First-principles data

A Zr dopant on a Ta site (next to 3 Nb and 5 W) in Ta3NbW8 (#156) (substituted fraction x = 1/12) was studied in r2SCAN meta-GGA, where its ΔE_sub equals 0.81 eV.
A Zn dopant on a Ti site in half-Heusler TiPtGe (substituted fraction x = 1/8) was studied in DFT-LDA, where its calculated widest band gap in the vicinity of the Fermi level equals 0.598 eV and its calculated occupied-unoccupied gap equals 0.000 eV.
Within HSE06 hybrid DFT, a (100)-oriented HfGaAl surface (#129) (slab thickness = 3.8 Å) (remark: doubtful) is found to have an electronic DOS in a window of about ±0.2 eV centered on the Fermi energy of 0.649 states/eV per atom.
A neutral Ca-on-Ir antisite in CaIrCoSi2 (I-4m2) (25-atom cell) was studied in DFT-LDA, where its electronic DOS in a window of about ±0.4 eV centered on the Fermi energy equals 0.553 states/eV per atom.
a (001)-oriented Pt2Cu5 surface (#15) (slab thickness = 6.8 Å) was studied in GGA-PBEsol, where its electronic DOS in a window of about ±0.2 eV centered on the Fermi energy equals 0.453 states/eV per atom.
Within HSE06 hybrid DFT, the neutral Y vacancy (6-fold site) in Y3Si2 (#127) (Y-rich case, periodic cell with 30 atoms) (remark: doubtful: it includes the strain energy of another functional's geometry) is found to have a formation energy of 2.83 eV.
A neutral Sn vacancy in Pt4GaSn (P4/mmm) (24-atom cell, from the pure elements) was studied in HSE06 hybrid DFT (remark: doubtful: it includes the strain energy of another functional's geometry), where its formation energy equals 4.22 eV.
MgZn4Te5 (#119) was studied in r2SCAN meta-GGA, where its calculated widest band gap in the vicinity of the Fermi level equals 1.925 eV and its calculated occupied-unoccupied gap equals 1.925 eV.
a (110)-oriented Hf5TaFe4 surface (#123) (slab thickness = 6.6 Å) was studied in PET-OMat-S (machine-learned potential), where its surface energy per unit area equals 2.02 J m-2.
Within r2SCAN+rVV10, a neutral I vacancy in AgC4NH3I (P-1) (60-atom cell, from the pure elements) (remark: doubtful: it includes the strain energy of another functional's geometry) is found to have a formation energy of 3.13 eV.
The neutral F vacancy (site 3 of 3) in Cs3YF6 (#2) (30-atom supercell, referenced to the pure elements) was studied in r2SCAN meta-GGA, where its formation energy equals 6.52 eV.
A neutral Ge antisite on the Si site (site 2 of 4) in Ge5Si7 (#115) (Ge-rich case, periodic cell with 48 atoms) was studied in PET-MAD-S 1.6 (machine-learned potential), where its formation energy equals -0.01 eV.
Within GGA-PBEsol, MgZn3STe3 (Amm2) is found to have a ΔE_f of -0.51 eV atom⁻¹.
a (010)-oriented Mn2B surface (#70) (slab thickness = 3.5 Å) was studied in r2SCAN+rVV10, where its WF equals 3.81 eV.
Within r2SCAN meta-GGA, a (010)-oriented film of TaW2Mo (thickness t ≈ 11 Å (ordered-cell indices), Ti substitution at the outermost Mo sites) is found to have an electronic DOS in a window of about ±0.2 eV centered on the Fermi energy of 0.730 states/eV per atom.
Within DSH, a F dopant on an O site (next to 1 Nb) in Mg3Nb2O8 (#12) (substituted fraction x = 1/16) is found to have a calculated occupied-unoccupied gap of 4.049 eV, a net spin magnetic moment per cell of 1 μB and a maximum site-projected spin moment of 0.780 μB.
In2AlGaSe4 (#1) was studied in HSE06 hybrid DFT (remark: doubtful: it includes the strain energy of another functional's geometry), where its energy of mixing ΔE_mix (reference states: InAlSe2 and InGaSe2, both in space group P-1) equals 1.110 meV per atom.
The neutral Te vacancy in Nb5Te (#65) (Nb-rich case, periodic cell with 24 atoms) was studied in optB86b-vdW (remark: doubtful: it includes the strain energy of another functional's geometry), where its formation energy equals 3.05 eV.
The neutral Rb vacancy in Rb2Te5 (#12) (Rb-rich case, periodic cell with 28 atoms) was studied in GGA-PBEsol, where its formation energy equals 2.42 eV.
A (10-11) film of Cr2Rh2C (about 9 Å thick (on the ordered crystal's own axes), with Mo for the outermost Cr) was studied in r2SCAN meta-GGA, where its electronic DOS in a window of about ±0.2 eV centered on the Fermi energy equals 0.955 states/eV per atom.
Within r2SCAN meta-GGA, La6ZnBi2 (P-62m) is found to have a calculated band gap of 0.00 eV.
A Pt dopant on a Hf site in Hf2Si (#140) (substituted fraction x = 1/16) was studied in DFT-LDA (remark: doubtful: it includes the strain energy of another functional's geometry), where its ΔE_sub equals 0.57 eV.
NiAgCu2 (R3m) was studied in r2SCAN meta-GGA, where its ΔE_f equals 0.17 eV atom⁻¹.
a (110)-oriented Ca2LaZn3 surface (#123) (slab thickness = 10.2 Å) was studied in GGA-PBEsol, where its WF equals 2.97 eV.